WSeTe, nanosheet by rVV10 -> calculated band gap 1.31 eV
Sn₄TeSeS₆ in C2, no. 5, 1/1 SL by GW (G0W0 from PBE) -> calculated band gap 2.54 eV
RbLiSe in P4/nmm, no. 129 by HSE06@PBE -> calculated band gap 3.24 eV
Si₄C₂SnGe in Pm, no. 6, 1/1 SL by DFT (PBEsol) (remark: doubtful: the gap is so narrow that the bands may be crossed or inverted) -> calculated band gap 0.14 eV
CoPt₂Cu₃ in P3m1, no. 156 by WC -> calculated band gap 0.00 eV
Ga₂AlInAs₂Sb₂ in Pm, no. 6, 1/1 SL by HSE06@PBE -> calculated band gap 0.80 eV
Pb₃CdTe₄ in C2/m, no. 12 by HSE06@PBE -> calculated band gap 0.68 eV
hafnium diselenide, nanosheet by DFT-LDA -> calculated band gap 0.33 eV
CoO2, sheet, two layers, parallel, O over O by PBE+D3(BJ) -> calculated band gap 0.00 eV
ordered In₀.₅Ga₀.₅Te, nanosheet, 2L, θ = 180°, Te atop In by PBEsol+D3 -> calculated band gap 0.84 eV
Pb₄C₂SiGe in Pm, no. 6, 2/2 SL by WC -> calculated band gap 0.00 eV
HfVSiGe in Pmm2, no. 25 by DFT-LDA -> calculated band gap 0.00 eV